Simulation summary

According to GGA-PBEsol, monoclinic Zr-Ti-Nb compound ZrTi₃Nb₃ [No. 11] has a lowest ω_opt(Γ) (< 0 if imaginary) of 36.92 cm-1.
At the PET-OMat-S (machine-learned potential) level, hexagonal NbTa₃C₂N₂ [No. 187] shows a lowest ω_opt(Γ) (< 0 if imaginary) of 82.10 cm-1.
According to GGA-PBEsol, trigonal In₆N₃PAs₂ [No. 157] has a lowest ω_opt(Γ) (< 0 if imaginary) of 50.26 cm-1.
According to MACE-MPA-0 (machine-learned potential), hexagonal Ti-Nb-Al compound TiNbAl [No. 194] has a lowest ω_opt(Γ) (< 0 if imaginary) of 88.66 cm-1.
At the Stillinger-Weber (force field) level, HgZn3STe3 [P3m1] shows a lowest ω_opt(Γ) (< 0 if imaginary) of 35.82 cm-1.
At the PET-OMat-S (machine-learned potential) level, hexagonal La-Rh-Ni-Sn compound La₃Rh₂NiSn₃ [No. 189] shows a lowest ω_opt(Γ) (< 0 if imaginary) of 83.17 cm-1.
According to GGA-PBEsol, orthorhombic Ca-Pd-Cu compound Ca₂Pd₂Cu [No. 71] has a lowest ω_opt(Γ) (< 0 if imaginary) of 83.59 cm-1.
According to MACE-MPA-0 (machine-learned potential), trigonal In₄PAsSb₂ [No. 156] has a lowest ω_opt(Γ) (< 0 if imaginary) of 30.73 cm-1.
According to PET-OMat-S (machine-learned potential), ScBiS3 [P21/m] has a lowest ω_opt(Γ) (< 0 if imaginary) of 40.79 cm-1.
According to PET-OMat-S (machine-learned potential), tetragonal Mg-Pt-In compound MgPt₂In [No. 139] has a lowest ω_opt(Γ) (< 0 if imaginary) of 72.82 cm-1.
At the rVV10 level, tetragonal MnCoSe₂ (manganese cobalt selenide) [No. 115] (remark: doubtful) shows a lowest ω_opt(Γ) (< 0 if imaginary) of 106.2 cm-1.
At the MACE-MPA-0 (machine-learned potential) level, orthorhombic CrIn₂TeO₈ [No. 65] shows a lowest ω_opt(Γ) (< 0 if imaginary) of 86.29 cm-1.